monoclinic HfO2 (P21/c), Y on Hf's site next to a vacancy of O by DFT (r2SCAN) (remark: at or just beyond a band edge in HSE06) -> transition level ε(−3/−2) measured from the VBM 4.96 eV
Mg₂CdTe₃ (Cc), Te vacancy, Wyckoff site 4a, x = 0.37, y = 0.09, z = 0.12 by r2SCAN+rVV10 with HSE06 band edges (remark: further charges may be stable) -> transition level ε(0/+2) measured from the VBM 1.18 eV, transition level ε(0/+2) measured down from the CBM 1.53 eV, transition level ε(−2/0) measured from the VBM 2.28 eV, transition level ε(−2/0) measured down from the CBM 0.43 eV
ordered Ga₀.₂₅Al₀.₇₅N (Pmn2₁), N self-interstitial by hybrid DFT (HSE06) -> transition level ε(+1/+2) measured from the VBM 0.34 eV, transition level ε(+1/+2) measured down from the CBM 4.62 eV, transition level ε(0/+1) measured from the VBM 2.12 eV, transition level ε(0/+1) measured down from the CBM 2.84 eV, transition level ε(−1/0) measured from the VBM 2.54 eV, transition level ε(−1/0) measured down from the CBM 2.43 eV
orthorhombic LaYO₃, Mg at the La position by hybrid DFT (HSE06) -> transition level ε(−1/+1) measured from the VBM 1.02 eV, transition level ε(−1/+1) measured down from the CBM 5.31 eV
CdCON₂H₄Cl₂ (P-1), Cl self-interstitial by hybrid DFT (HSE06) -> transition level ε(−1/+1) measured from the VBM 2.00 eV, transition level ε(−1/+1) measured down from the CBM 3.26 eV
BaAuSF (Cmme), O at the F position by r2SCAN with HSE06 band edges -> transition level ε(−1/0) measured from the VBM 0.05 eV, transition level ε(−1/0) measured down from the CBM 2.31 eV
MgSiAsP (Cc), P vacancy by DD-RSH-CAM (remark: further charges may be stable) -> transition level ε(+1/+3) measured from the VBM 0.37 eV, transition level ε(+1/+3) measured down from the CBM 1.64 eV, transition level ε(0/+1) measured from the VBM 1.03 eV, transition level ε(0/+1) measured down from the CBM 0.98 eV, transition level ε(−1/0) measured from the VBM 1.34 eV, transition level ε(−1/0) measured down from the CBM 0.67 eV
rock-salt SrO (Fm-3m), Ba at the Sr position by r2SCAN with HSE06 band edges -> transition level ε(0/+1) measured from the VBM 0.56 eV, transition level ε(0/+1) measured down from the CBM 4.24 eV